DFT results

Compound, Space group, System, Functional, Remark, Formation energy [eV]
Si3Ge, P-4m2, "neutral Cu interstitial, Si-rich limit, 32-atom supercell", RPBE, -, 1.63
skutterudite cobalt triantimonide, -, "neutral Co-on-Sb antisite defect, Co-rich limit, 32-atom supercell", PET-OMat-S (machine-learned potential), -, 2.47
Cs2Rb, Fmmm, "neutral Cs vacancy, 27-atom cell, Rb-rich", PET-MAD-S 1.6 (machine-learned potential), doubtful: it relaxed to a cell whose proportions differ from the given one's by over 8%, 0.21
TiIrO4, Pmmm, "neutral Ir vacancy (site 2 of 2), 24-atom cell, from the pure elements", SevenNet-0 (machine-learned potential), -, 3.01